First-principles data

Within rev-vdW-DF2, the surface reaction MoOCl4* → MoOCl3* + Cl* on silicon-terminated tetragonal MoSi2(112) precovered with 6.5 CH3/nm² (1.24 nm² cell) (remark: the layer has a lower arrangement that the search missed; the barrier may be too high, as the path starts above the reactants' lowest state; the surface itself rearranges; the layer rearranges into a higher form than its reference, and a lower one may exist; may include a further rebuilding of the surface) is found to have a d(Mo–Cl) at the transition state for the bond being cleaved of 2.95 Å, a magnitude of the TS imaginary frequency with the slab atoms held fixed of 71 cm^-1, a net charge on the adsorbate at the saddle point (Bader partitioning) of -2.52 e and a zero-point energy correction to the forward activation energy of -0.01 eV.